DFT results

With rev-vdW-DF2, we obtain for the band of the bend of OH bonded to Si (the higher in wavenumber of 2 such; one mode per cell) at the reacting site after the step Mg-O-H* + Hf(NMe2)4 → Mg-O-Hf(NMe2)3* + HNMe2 (earlier: MgCp2 binds at O-H and loses Cp as CpH, then H2O replaces the grafted group's Cp with OH, releasing CpH) on α-cristobalite SiO2(101) with 4.9 single silanols per nm² (1.6 nm² cell) (remark: such values missed their lab check in r2SCAN+rVV10; the product may have lower forms) a harmonic wavenumber of 1165 cm-1.